DFT results

- wurtzite AlN (space group P63mc), Au on Al's site, charge 0, spin 1, about C1 symmetry, nucleus: N with 3 Al at 1.87 to 1.88 Å and 1 Au at 2.17 Å, 2.17 Å from the atom with the most spin: r2SCAN on HSE06 geometries (remark: in a test radical the isotropic part was over 25% off the all-electron value) isotropic ¹⁴N hyperfine coupling a 16.4 MHz, axial ¹⁴N hyperfine coupling b (A∥ = a + 2b) 8.53 MHz
- beta-trisilicon tetranitride, Ge_Si-Ge_Si, charge -1, spin 1/2, about C1 symmetry, nucleus: N with 2 Si at 1.65 to 1.68 Å and 1 Ge at 1.91 Å, 1.91 Å from the atom with the most spin: r2SCAN on HSE06 geometries (remark: this charge is never the stable one; in a test radical the isotropic part was over 25% off the all-electron value) isotropic ¹⁴N hyperfine coupling a 90.1 MHz, axial ¹⁴N hyperfine coupling b (A∥ = a + 2b) 7.24 MHz
- wurtzite gallium(III) nitride (space group P63mc), B_Ga-Be_Ga, charge 0, spin 1/2, about Cs symmetry, nucleus: N with 1 B at 1.60 Å and 2 Ga at 2.01 Å, with the most spin: DD-PBE0 on HSE06 geometries isotropic ¹⁴N hyperfine coupling a 30.0 MHz, axial ¹⁴N hyperfine coupling b (A∥ = a + 2b) 37.2 MHz, quadrupole coupling eQVzz/h of ¹⁴N 3.87 MHz, net spin on the atom (in its Voronoi cell) 0.789 electrons
- BN (space group F-43m), Co on B's site, charge +1, spin 1/2, about Cs symmetry, nucleus: N with 3 B at 1.52 to 1.56 Å and 1 Co at 1.74 Å, 1.74 Å from the atom with the most spin: r2SCAN on HSE06 geometries (remark: in a test radical the isotropic part was over 25% off the all-electron value) isotropic ¹⁴N hyperfine coupling a 11.9 MHz, axial ¹⁴N hyperfine coupling b (A∥ = a + 2b) 8.68 MHz